Task: estimate the r2SCAN ΔSCF on r2SCAN+rVV10 geometries result for a C atom (in C12H34HfN4; bonded to 2 H, N and C; one of 4 alike) of reacted Hf(NEtMe)4 (turned into C12H34HfN4 (with H2 from the slab, on O)) on α-cristobalite SiO2(101) surface with 4.9 single silanol groups per nm² (adsorbed at an areal density of 0.61/nm²) (remark: its lab check passed, but had no case like this; other products may be lower).
Answer: C 1s XPS peak position on a binding-energy scale zeroed at the adsorbate-free surface's vacuum level and calibrated with one measured line 291.87 eV